First-principles data

Q: What does DFT (PBEsol) give for a supported Sn_4 cluster on bare TaC(100) (unreacted with the surface) (remark: the same calculation in r2SCAN+rVV10 missed its lab check)?
A: The total energy difference, heaped or upright configuration minus flat-lying configuration is 0.68 eV.